crystal & space group & case & theory & remark & result \\
\hline
alpha-cristobalite SiO₂ (101) surface, single silanol coverage 4.9 /nm² & - & reaction O-AlMeCl* + NH3 → O-AlCl(NH2)* + CH4 (co-reactant's ligand exchange; following O-H* + AlMe2Cl → O-AlMeCl* + CH4; the grafted Al is bonded to one O and one OH of the surface), surface supercell of 1.63 nm² & ωB97M-V//r2SCAN+rVV10 with a CCSD(T) cluster correction & r2SCAN+rVV10 missed its lab check on barriers; the saddle covers only part of the step & Ea from the adsorbed state 1.49 eV; saddle-point energy relative to the separated reactants 0.28 eV; barrier for the back reaction of the adsorbed products 1.30 eV \\
melt-quenched amorphous InGaZnO₄ (quench rate 3 K/ps) & - & O atom (bonded to 1 In and 2 Ga; 2.28 Å from the defect) at an O vacancy (charge 0; the missing O was bonded to 2 In, 1 Ga and 1 Zn; nearest metals Ga at 1.5 Å, Zn at 1.8 Å, In at 2.0 Å, In at 2.5 Å and Zn at 3.3 Å) & LAK on r2SCAN geometries & such values missed their lab check; a learned potential made the glass & nuclear quadrupole coupling constant C_Q of ¹⁷O 4.42 MHz \\
product complex of the gas-phase protolysis Ni(CH2CHCH2)Cp + HCOOH → Ni(HCOO)Cp + CH3CHCH2 & - & calculated as a singlet & ωB97X-D3(BJ) & - & entropy relative to the separated reactants at 298 K and 1 bar -165.5 J/(mol K); Hirshfeld fragment charge (first reactant) 0.34 e \\
In-Ga-Zn oxide (amorphous, 2:2:1 metal atomic ratio) & - & O atom (bonded to 1 In and 2 Ga; 3.54 Å from the defect) at interstitial H (charge -1; as a hydroxyl; nearest metals Ga at 2.4 Å, In at 2.4 Å, Zn at 2.5 Å, Zn at 2.7 Å and In at 3.1 Å) & DFT-r2SCAN & such values missed their lab check; a learned potential made the glass; metals trap two of the electrons, and in HSE06 such forms are almost never as stable as charge +1; includes a lasting rearrangement of the glass & nuclear quadrupole coupling constant C_Q of ¹⁷O 5.50 MHz; asymmetry parameter of the nuclear quadrupole interaction 0.11 \\
surface-bound CH₃O on silicon-terminated tetragonal MoSi₂(112) & - & - & rev-vdW-DF2 & - & sum of net atomic Bader charges over the adsorbate -0.81 e; work function change upon adsorption at one adsorbate per 1.24 nm² -0.14 eV; highest-frequency harmonic mode of the adsorbate 3017 1/cm \\
Li–Mg pair (neutral atoms, isolated) & - & state: lowest found, energy reference: free atoms & scalar-relativistic Hartree-Fock & not checked against measurements & interatomic potential at 1.2 Å 9.340 eV; interatomic potential at 1.3 Å 7.409 eV; interatomic potential at 1.4 Å 5.968 eV; interatomic potential at 1.5 Å 4.838 eV; interatomic potential at 1.6 Å 3.928 eV; interatomic potential at 1.8 Å 2.587 eV \\
monoclinic (P21/c) ZrO2 with Ca on 9.38% of the cation sites and compensating vacancies on 4.69% of the O sites & - & stress-free, one quasi-random Zr29Ca3O61 cell & r2SCAN+rVV10 & - & β angle 98.6 degrees; volume per cation 35.49 Å3 \\
4H-SiC & P6₃mc & P at the Si position adjacent to C on the Si site (P_Si–C_Si), 4H, q = +1, Si site (4 × C at 1.88–1.89 Å) & DFT-r2SCAN & - & Bader charge on a single C atom at 1.0 Å from the defect centre -1.68 e; Bader charge on a single C atom at 1.5 Å from the defect centre 0.09 e; C Bader charge (mean of 2 atoms, 2.3 Å from defect centre) -2.00 e; C Bader charge (mean of 2 atoms, 2.4 Å from defect centre) -2.48 e; Si Bader charge (mean of 2 atoms, 2.6 Å from defect centre) 2.71 e; Bader charge on a single C atom at 3.0 Å from the defect centre -1.98 e \\
H₂O₂ on β-Si₃N₄(0001) with surface coverages of 6.0 OH/nm² and 6.0 NH/nm² & - & molecular adsorption, coverage 0.67 nm⁻² & r2SCAN+rVV10 & the surface is metastable, as it has a lower form & adsorbate charge state from Bader charge analysis (net charge, electron gain negative) -0.01 e; adsorption-induced change in vacuum level, ΔE_vac -0.23 eV \\
Si(111), with one Cl on each top Si atom, after replacing 2.6 Cl per nm² by F & - & reaction Cl(surface) + 1/2 F2(g) → F(surface) + 1/2 Cl2(g), 1.15 nm² cell & RPBE//r2SCAN+rVV10 & r2SCAN+rVV10 missed its lab check on metals & average reaction energy from zero to this coverage -2.12 eV \\
gas-phase reaction Rh(MeCp)(chd) → Rh(cyclo[CH2CHCHCHCHCH])(MeCp) + H & - & chd: 1,3-cyclohexadiene & RPBE//PBE0-D3(BJ) & not checked against measurements & heat of reaction, ΔH, at 298 K 315.0 kJ/mol \\
amorphous In-Ga-Zn oxide (In:Ga:Zn = 2:1:1) & - & O atom (bonded to 1 In, 1 Ga and 1 Zn at 1.83 to 2.07 Å), defect-free, quenched sample 6 & DFT-r2SCAN & such values missed their lab check; a learned potential made the glass & nuclear quadrupole coupling constant C_Q of ¹⁷O 4.15 MHz; asymmetry parameter of the nuclear quadrupole interaction 0.78 \\
elementary step AlClI₃* → AlClI₂* + I* at the Al/Co-terminated (110) surface of CoAl & - & - & rev-vdW-DF2 & the saddle is mainly another motion than the bond's breaking & Al-I bond length in the transition state (breaking bond) 2.73 Å; ν‡ (magnitude of the imaginary frequency, fixed slab) 53 1/cm; transition-state net Bader charge of the adsorbate -0.37 e; zero-point energy correction to the forward activation energy -0.01 eV \\
Zn–Pd pair (neutral atoms, isolated) & - & lab energies for Pd on stationary Zn, classical scattering off the repulsive wall of the lowest electronic state found & scalar-relativistic r2SCAN & not checked against measurements & stopping cross section due to elastic nuclear collisions at 263 eV 526 eV Å²; stopping cross section due to elastic nuclear collisions at 788 eV 996 eV Å²; stopping cross section due to elastic nuclear collisions at 2628 eV 1800 eV Å²; stopping cross section due to elastic nuclear collisions at 7883 eV 2950 eV Å² \\
Cr–Bi pair (neutral atoms, isolated) & - & lowest unrestricted SCF solution located & scalar-relativistic r2SCAN & - & ⟨S^2⟩ at 2.2 Å separation 5.05; ⟨S^2⟩ at 2.4 Å separation 5.34 \\
third transition state in the aqueous cleavage of the Ti-N bond of Ti(OH)3-NH2 (a cluster model of the oxidised surface of a nitride of Ti) by HCl & - & 3 further explicit waters, etchant at 1 mol/L, its parts already together, a path on which the metal first binds the new group; at this point: Ti-N breaks & B3LYP-D4/C-PCM & - & titanium–nitrogen separation along the bond to the leaving group 2.966 Å; abs(ν_imag) 142 1/cm \\